r2SCAN+rVV10 with HSE06 band edges predicts that orthorhombic SiS2(010)/tetragonal AlGaAs2(001) [zincblende (100)] has a barrier height for holes going from the film to the substrate of -2.41 eV and a barrier height for electrons going from the substrate to the film of -0.281 eV.